Simulation summary

With LAK on r²SCAN geometries, we obtain for In-site-doped InGaZnO₄ (R3m, Hf/(Hf + In) = 4 at.%, N_Hf = 4.9×10²⁰ cm⁻³) (crystal with Ga and Zn in separate layers, periodic array of neutral dopants, at the undoped r2SCAN lattice, site symmetry 3m, no spin-orbit coupling) (remark: not checked against measurements; another form is close in energy, and other methods may prefer it) an avg. energy of the Hf d level in the CB (vs. VBM) of 5.18 eV, an energy above the valence band edge of the bottom of the conduction-band Hf d level of 4.88 eV, an E_top − E_VBM for the Hf d level in the conduction band of 5.55 eV, a fractional occupancy f of the Hf d resonance in the conduction band of 0.0 % and a weight on the Hf site of the Hf d level in the CB of 37 %.